Computed values

crystal, system, method, remark, areal density of Zn(film)–Hf(electrode) contacts [per nm²], closest Zn(film)···Hf(electrode) contact [Å], interatomic distance averaged over Zn(film)···Hf(electrode) contacts [Å], areal density of Mg(film)–Hf(electrode) contacts [per nm²], closest Mg(film)···Hf(electrode) contact [Å], interatomic distance averaged over Mg(film)···Hf(electrode) contacts [Å]
short-circuited HfN(111)/wz-Zn0.67Mg0.33O(0001)/HfN(111) heterostructure with each electrode terminated by its N plane, "abrupt single-domain model, film of 8 cation layers, zigzag-chain ordering of the minority cation, NaCl-type HfN coherently strained to the film, at the interface where P points from the film into the electrode", r2SCAN+rVV10, not checked against measurements; an electrode reconstructed, 22.0, 3.47, 3.48, 11.0, 3.53, 3.53